Simulation summary

PBE+D3 predicts that a 2D slab of S$_3$Sb$_4$Se$_3$ (P2/m) (3 layers) has an E$_{vac}$ − E$_{CBM}$ of 4.98 eV.
DFT (PBEsol) predicts that the cubic gallium phosphide(110) surface (11.5 Å film) has an E$_{vac}$ − E$_{CBM}$ of 4.31 eV. In experiments on it, the electron affinity is 3.45 eV (single crystal, (110) face, cleaved surface, approximate preliminary value, photoemission).
HSE06 hybrid DFT gives the (110) surface of zinc-blende SiGe (F-43m) (9.9 Å film, hydrogen-capped) an E$_{vac}$ − E$_{CBM}$ of 3.15 eV.
SCAN gives the gallium phosphate(100) surface (I$\bar{4}$) (7.4 Å film) an E$_{vac}$ − E$_{CBM}$ of 5.30 eV.
DFT (PBE) gives a sheet of WMoS4 (Pmma) (2 layers) an E$_{vac}$ − E$_{CBM}$ of 4.18 eV.
HSE06 hybrid DFT gives a 2D slab of cadmium chloride (R$\bar{3}$m) (2 layers) an E$_{vac}$ − E$_{CBM}$ of 3.69 eV.
rev-vdW-DF2 gives a 2D slab of scandium indium selenide ScInSe$_3$ (P3m1) (1 layer) (remark: doubtful) an E$_{vac}$ − E$_{CBM}$ of 4.24 eV.
DFT (PBEsol) predicts that the (100) face of copper indium aluminum oxide Cu$_3$In$_2$AlO$_6$ (C2/m) (10.1 Å film) has an E$_{vac}$ − E$_{CBM}$ of 4.66 eV.
HSE06@PBE gives a 2D slab of CO$_2$Si$_2$ (I$\bar{4}$m2) (2 layers) an E$_{vac}$ − E$_{CBM}$ of 3.98 eV.
PBE+D4 predicts that the LiN$_3$Na$_2$O$_6$(010) surface (Imm2) (15.4 Å film) has an E$_{vac}$ − E$_{CBM}$ of 2.84 eV.
DFT-LDA gives the intermetallic Ba$_2$Sn(010) surface (Pnma) (11.4 Å film) an E$_{vac}$ − E$_{CBM}$ of 2.47 eV.
HSE06@PBE gives the (10$\bar{1}$0) face of indium aluminum nitride In$_5$AlN$_6$ (P31m) (15.6 Å film) an E$_{vac}$ − E$_{CBM}$ of 4.69 eV.
r²SCAN+rVV10 predicts that a sheet of PbSnO2 (Pmma) (1 layer) has an E$_{vac}$ − E$_{CBM}$ of 1.94 eV.
r2SCAN meta-GGA gives the (100) face of barium phosphide Ba$_5$P$_4$ (Pnma) (8.3 Å film) an E$_{vac}$ − E$_{CBM}$ of 1.29 eV.
DFT (PBE) predicts that the (100) face of tin silicide SnSi$_3$ (Pmma) (4.0 Å film, hydrogen-capped) has an E$_{vac}$ − E$_{CBM}$ of 3.49 eV.
DFT (PBEsol) predicts that the (11-20) surface of InGaBi2 (P3m1) (9.2 Å film) has an E$_{vac}$ − E$_{CBM}$ of 3.88 eV.
DFT (PBEsol) predicts that the ClKO$_3$(100) surface (Pnma) (20.7 Å film) has an E$_{vac}$ − E$_{CBM}$ of 1.20 eV.
HSE06 hybrid DFT predicts that the 4H-silicon carbide(10$\bar{1}$0) surface (5.3 Å film, hydrogen-capped) has an E$_{vac}$ − E$_{CBM}$ of 1.54 eV.
DFT (PBE) predicts that the (11-20) surface of MgCdZnO3 (P3m1) (6.3 Å film) has an E$_{vac}$ − E$_{CBM}$ of 4.20 eV.
DFT (PBE) predicts that a neutral Ga vacancy (next to 1 Ga and 3 Se) in a sheet of Ga$_2$SSe (36-atom cell) (remark: doubtful) has an E$_{vac}$ − E$_{CBM}$ of 5.75 eV.
HSE06 hybrid DFT predicts that the (10-10) surface of Ge3Si (P63mc) (13.7 Å film, hydrogen-capped) has an E$_{vac}$ − E$_{CBM}$ of 3.42 eV.
RPBE predicts that a (0001)-cut slab of indium(III) oxide (about 10 Å thick) has an E$_{vac}$ − E$_{CBM}$ of 4.80 eV.
r²SCAN+D3(BJ) gives a sheet of Mo2S3Se (Cm) (1 layer) (remark: doubtful) an E$_{vac}$ − E$_{CBM}$ of 4.03 eV.
HSE06 hybrid DFT predicts that the (0001) surface of Li3Bi (P63/mmc) (8.5 Å film) has an E$_{vac}$ − E$_{CBM}$ of 1.88 eV.